DFT results

Q: What does PBEsol+U give for a (10-11)-oriented surface of europium (space group P6_3/mmc) (11.6 Å slab)?
A: The density of states within about 0.2 eV of the Fermi level is 1.490 states/eV per atom, the spin polarisation near the Fermi level is 25.37 % and the largest spin moment on one atom is 6.892 μB.

Task: estimate the r2SCAN+D3(BJ)-ATM+SOC result for a (001)-oriented surface of Mg3WN3 (space group Cmcm) (11.1 Å slab).
Answer: density of states within about 0.2 eV of the Fermi level 0.184 states/eV per atom

Q: What does HSE06 give for a (110)-oriented surface of Nb2VMo (space group F-43m) (4.5 Å slab)?
A: The density of states within about 0.2 eV of the Fermi level is 1.079 states/eV per atom.

Task: estimate the PBEsol+SOC result for Co2PdSi2 (space group P4/mbm).
Answer: density of states within about 0.2 eV of the Fermi level 0.551 states/eV per atom

Q: What does SOGGA give for a (010)-cut slab of Sr3Al2Ge2 (approx. thickness 7 Å, Sn instead of the outermost Al)?
A: The density of states within about 0.2 eV of the Fermi level is 0.786 states/eV per atom.

Task: estimate the BEEF-vdW result for a (010)-oriented surface of Au2Al (space group Cmc2_1) (8.9 Å slab).
Answer: density of states within about 0.2 eV of the Fermi level 0.378 states/eV per atom

Task: estimate the rev-vdW-DF2 result for W2ReS6 (space group Cm).
Answer: density of states within about 0.2 eV of the Fermi level 0.496 states/eV per atom

Q: What does mBEEF give for Sc2HfP2 (space group P4/mbm)?
A: The density of states within about 0.2 eV of the Fermi level is 0.758 states/eV per atom.

Task: estimate the PBEsol+SOC result for HoNi2B2C (space group I4/mmm).
Answer: density of states within about 0.2 eV of the Fermi level 0.989 states/eV per atom, largest spin moment on one atom 3.502 μB and largest orbital moment on one atom, in size 3.717 μB

Task: estimate the PBEsol result for a (001)-oriented surface of Ti5VGa6 (space group Immm) (17.5 Å slab).
Answer: density of states within about 0.2 eV of the Fermi level 0.733 states/eV per atom

Q: What does r²SCAN give for a (100)-oriented surface of FeCuAl (space group P4/nmm) (4.4 Å slab)?
A: The density of states within about 0.2 eV of the Fermi level is 0.523 states/eV per atom, the spin polarisation near the Fermi level is -26.32 % and the largest spin moment on one atom is 3.042 μB.

Task: estimate the HSE06 result for a (100)-oriented surface of YCuBC (space group P4/nmm) (5.3 Å slab).
Answer: density of states within about 0.2 eV of the Fermi level 0.104 states/eV per atom